{"compound": "monoclinic GeMg2Ni", "space_group": "P21/m", "method": "r2SCAN", "B_0 [GPa]": 74}